First-principles data

Task: estimate the HSE06+SOC result for α-GeSe (Pnma).
Answer: intrinsic carrier density at 600 K 2.3e+14 cm⁻³

Task: estimate the HSE06+SOC result for antiperovskite Sc3PbB.
Answer: intrinsic carrier density at 300 K 1.8e+20 cm⁻³